low-density a-InGaZnO₄ (ρ = 5.24 g/cm³), Zn atom (bonded to 4 O at 1.89 to 2.17 Å), quenched structure 3, no defects by LAK on r2SCAN geometries (remark: such values missed their lab check; a learned potential made the glass) => QCC C_Q for Zn-67 29.9 MHz